Calculated properties

When triclinic C4H5NO4S (P-1, triclinic) (biaxially strained by +1% in the (100) plane) is calculated with r2SCAN+D3(BJ), the distance from hydrogen to the furthest atom in its first coordination sphere is 1.092 Å and the relative change in the (100) interplanar spacing is -1.163 %.